DFT results

We ran r2SCAN meta-GGA on In_{Ge} in Fe2ThGe2 [I4/mmm, #139] (1 in 10) and found that its substitution energy is 1.93 eV.

When Pt_{Ni} (site 1 of 3) in AuNi3Zr8 [C222, #21] (1 in 9) is calculated with r2SCAN meta-GGA, the cell parameter a is 5.274 Å, the unit cell dimension b is 9.429 Å, the c-axis length is 9.267 Å, the average distance from the impurity site to the 10 nearest atoms is 2.797 Å and the ΔV_atom/V_atom is 0.834 %.

We ran MACE-MPA-0 (machine-learned potential) on SnLaMg [P4/nmm, #129] and found that its single-crystal elastic constant C44 is 14.38 GPa, its Poisson's ratio from the Hill-averaged bulk and shear moduli is 0.315, its polycrystalline P-wave velocity is 3.821 km s⁻¹, its polycrystalline shear wave velocity is 1.987 km s⁻¹ and its elastic-constant Debye temperature TD is 217.0 K.

We ran DFT-LDA on a sheet of TiSnS3Se [Pm] (2 layers) (remark: doubtful) and found that its ionization potential is 6.15 eV.

We ran DFT (PBEsol) on the NiMo4Ta5(110) surface [P4/mmm, #123] (9.0 Å film) and found that its density of states within about 0.2 eV of the Fermi energy is 0.835 states/eV per atom.

We ran BLYP on Al2Ti [Pmmn, #59] and found that its calculated band gap is 0.00 eV.

When ScMgS2 [R-3m, #166] is calculated with DFT (PBEsol), the single-crystal elastic constant C13 is 58.85 GPa, the single-crystal elastic constant C33 is 154.3 GPa, the single-crystal elastic constant C44 is 67.60 GPa, the Poisson's ratio from the Hill-averaged bulk and shear moduli is 0.239, the polycrystalline P-wave velocity is 7.218 km s⁻¹ and the polycrystalline shear wave velocity is 4.225 km s⁻¹.

We ran v2-sregTM on Ti4N2PSb [P-6m2, #187] and found that its density of states within about 0.4 eV of the Fermi energy is 0.546 states/eV per atom.

We ran r2SCAN+D4 on Te_{Sb} in ordered In0.5Ga0.5P0.5Sb0.5 [P3m1, #156] (1 in 9) (remark: doubtful) and found that its substitution energy is 0.29 eV.

When the Co5V(100) surface [Cmmm, #65] (8.7 Å film) is calculated with DFT (PBEsol) (remark: doubtful), the nearest-neighbor distance averaged over all atoms is 2.403 Å, the height difference between the highest and lowest nuclei in the film is 6.921 Å and the minimum atomic pair distance r_min is 2.369 Å.

We ran SevenNet-l3i5 (machine-learned potential) on Ni2Re3Mn3Y4Si8 [I-42m, #121] and found that its formation energy per atom is -0.64 eV per atom.

We ran HSEsol on P_{O} (site 1 of 3) in ZnMg5O6 [R32, #155] (1 in 24) (remark: doubtful) and found that its calculated max. energy gap near EF is 1.462 eV.